DFT results

Compound  Symmetry  Case  Method  Remark  Defect formation energy [eV]
CaCu2Bi2O4Se2  I4/mmm, no. 139  neutral Bi-on-Cu antisite defect, 33-atom cell, from the pure elements  rVV10  -  0.81
FeSeS  P21/c  neutral S interstitial, 24-atom cell, from the pure elements  hybrid DFT (HSE06)  -  5.27
InAl3As2Sb2  R3m, no. 160  neutral Sb-on-Al antisite defect (next to 1 As and 3 Sb), 32-atom cell, from the pure elements  DFT (r2SCAN)  doubtful  2.41
CoIn8  P31m  neutral In vacancy (next to 2 Co and 8 In), 27-atom cell, In-rich  DFT (r2SCAN)  -  0.83
Mg2Zn5Te7  Imm2  neutral Mg-on-Te antisite (site 4 of 4), 28-atom cell, from the pure elements  SCAN+rVV10  doubtful: it includes the strain energy of another functional's geometry  3.43
VPd2NiGe2  P-4m2, no. 115  neutral vanadium vacancy defect, 24-atom cell, from the pure elements  PET-OMat-S (machine-learned potential)  -  0.03
Y6GaTe5  C2/m, no. 12  neutral Y vacancy defect (site 2 of 2), 36-atom cell, from the pure elements  DFT (PBEsol)  -  1.86
HfCo5  F-43m, no. 216  neutral Hf vacancy defect, 24-atom cell, Co-rich  MACE-MPA-0 (machine-learned potential)  -  3.71